Computed values

Formula; Symmetry; Theory; Net moment [μB/atom]
MnP2; Pnnm, No. 58; r2SCAN; 0.00
Sn4SeBr6; Cm, No. 8; r2SCAN+rVV10; 0.00